First-principles data

Formula  Symmetry  Case  Theory  Remark  Substitution energy E_sub [eV]
hexagonal CGa2Mo2  #194  Ir-on-Mo substitution (Ir_Mo), 1 out of 16  HSE06  doubtful  1.06
FeNi6Ge  P4/mmm  Co substituting for Fe, 1 in 4  r²SCAN+rVV10  doubtful: it includes the strain energy of another functional's geometry  0.67
trigonal AsS2Sc3  #164  P-on-As substitution (P_As), 1 out of 4  LDA  -  -0.40
perovskite AlCTi3  -  Nb-on-Ti substitution (Nb_Ti), 1 out of 24  r2SCAN  -  0.65